Simulation summary

Task: estimate the r2SCAN result for IrSiSe (P2$_1$/c) (remark: without LO-TO splitting).
Answer: highest phonon wavenumber at q = 0 (without LO–TO splitting) 510 1/cm